First-principles data

CeIrAs (P6<sub>3</sub>/mmc) by PBEsol → frequency of the lowest Γ-point optical mode (negative values denote imaginary frequencies) -90.37 1/cm
TiSiO<sub>4</sub> (titanium orthosilicate) (F-43m), at 5 GPa by PBE → frequency of the lowest Γ-point optical mode (negative values denote imaginary frequencies) -124.2 1/cm
SnHgSeTe (Pm) by PET-OMat-S (machine-learned potential) → frequency of the lowest Γ-point optical mode (negative values denote imaginary frequencies) -25.25 1/cm
AgIn (P4/mmm), +1% biaxial strain in the (100) plane by PBE → frequency of the lowest Γ-point optical mode (negative values denote imaginary frequencies) 71.00 1/cm
cubic rhenium(VI) oxide by PBE → frequency of the lowest Γ-point optical mode (negative values denote imaginary frequencies) 348.6 1/cm
Ba<sub>2</sub>SrPbO (P4/mmm) by PBE → frequency of the lowest Γ-point optical mode (negative values denote imaginary frequencies) 35.65 1/cm
TiS<sub>2</sub> (titanium disulphide) (P-3m1) by r²SCAN+rVV10 → frequency of the lowest Γ-point optical mode (negative values denote imaginary frequencies) 135.4 1/cm
ordered Ga<sub>0.75</sub>Al<sub>0.25</sub>As (P3m1), +2.4% uniaxial strain along [0001] by PBEsol → frequency of the lowest Γ-point optical mode (negative values denote imaginary frequencies) 48.26 1/cm
omega-titanium, +2% biaxial strain in the (10-10) plane by PET-OMAD-S (machine-learned potential) → frequency of the lowest Γ-point optical mode (negative values denote imaginary frequencies) 95.41 1/cm
KHP<sub>2</sub>O<sub>6</sub> (R32) by MACE-MPA-0 (machine-learned potential) → frequency of the lowest Γ-point optical mode (negative values denote imaginary frequencies) -1230 1/cm
Ag4TiS4 (I-42m) by MACE-MPA-0 (machine-learned potential) → frequency of the lowest Γ-point optical mode (negative values denote imaginary frequencies) 23.65 1/cm
InAlO<sub>3</sub> (P6<sub>3</sub>/mmc), +2% biaxial strain in the (10-10) plane by r²SCAN → frequency of the lowest Γ-point optical mode (negative values denote imaginary frequencies) 92.03 1/cm
SiC (P63/mmc), at 8 GPa by LDA → frequency of the lowest Γ-point optical mode (negative values denote imaginary frequencies) 10.60 1/cm
Ag<sub>3</sub>Bi<sub>2</sub> (P-3m1) by PBEsol → frequency of the lowest Γ-point optical mode (negative values denote imaginary frequencies) 58.89 1/cm
Ta5NbN6 (P-6) by PET-OMAD-S (machine-learned potential) → frequency of the lowest Γ-point optical mode (negative values denote imaginary frequencies) 154.1 1/cm
RuPtO<sub>4</sub> (Cmmm) by SevenNet-0 (machine-learned potential) → frequency of the lowest Γ-point optical mode (negative values denote imaginary frequencies) 110.2 1/cm
ZnSnSb<sub>2</sub> (zinc tin antimonide) (P-4m2) by PET-OMat-S (machine-learned potential) → frequency of the lowest Γ-point optical mode (negative values denote imaginary frequencies) 43.12 1/cm
SrCaTiFeO<sub>6</sub> (F-43m) by PET-OMat-S (machine-learned potential) → frequency of the lowest Γ-point optical mode (negative values denote imaginary frequencies) -149.8 1/cm
LiYNCl (R3m) by PBE+D3(BJ) → frequency of the lowest Γ-point optical mode (negative values denote imaginary frequencies) 124.6 1/cm
rock-salt gallium mononitride (Fm-3m), -4.5% biaxial strain in the (001) plane by PBE → frequency of the lowest Γ-point optical mode (negative values denote imaginary frequencies) -249.1 1/cm
Ba<sub>2</sub>OTe (P3m1) by SevenNet-0 (machine-learned potential) → frequency of the lowest Γ-point optical mode (negative values denote imaginary frequencies) 30.87 1/cm
CuAu-type copper indium selenide, -1% biaxial strain in the (001) plane by PBEsol → frequency of the lowest Γ-point optical mode (negative values denote imaginary frequencies) 50.44 1/cm
Sn<sub>2</sub>GeS<sub>3</sub> (P-3m1) by PET-OMat-S (machine-learned potential) → frequency of the lowest Γ-point optical mode (negative values denote imaginary frequencies) -89.31 1/cm
PtAsF, sheet, +3% uniaxial strain in its plane, at right angles to a shortest lattice vector by LDA → frequency of the lowest Γ-point optical mode (negative values denote imaginary frequencies) 183.1 1/cm
WGe<sub>2</sub> (tungsten digermanide) (I4/mmm), on the lattice of WSi2 by PET-MAD-S 1.6 (machine-learned potential) → frequency of the lowest Γ-point optical mode (negative values denote imaginary frequencies) 219.0 1/cm
Mo2CrN3 (R-3c) by MACE-MPA-0 (machine-learned potential) → frequency of the lowest Γ-point optical mode (negative values denote imaginary frequencies) 106.6 1/cm
SnO<sub>2</sub> (tin(IV) oxide) (P6<sub>2</sub>22) by PBEsol → frequency of the lowest Γ-point optical mode (negative values denote imaginary frequencies) -93.83 1/cm, one-third of the trace of the high-frequency dielectric tensor 3.055 [measured: SnO2 (rutile, P42/mnm): electronic permittivity 4 (directional average)]
beta-GaS (P63/mmc), +1.5% biaxial strain in the (0001) plane by PBE+D3 → frequency of the lowest Γ-point optical mode (negative values denote imaginary frequencies) 22.56 1/cm
Fe<sub>2</sub>PtNi (Pmmm) by EAM (force field) → frequency of the lowest Γ-point optical mode (negative values denote imaginary frequencies) 92.75 1/cm
SnSi<sub>5</sub> (P3m1) by r²SCAN → frequency of the lowest Γ-point optical mode (negative values denote imaginary frequencies) 71.86 1/cm
EuB6 (Pm-3m) by PET-OMat-S (machine-learned potential) → frequency of the lowest Γ-point optical mode (negative values denote imaginary frequencies) 72.95 1/cm
CrTi<sub>4</sub>NbN<sub>6</sub> (P-3m1) by PET-OMat-S (machine-learned potential) → frequency of the lowest Γ-point optical mode (negative values denote imaginary frequencies) 84.88 1/cm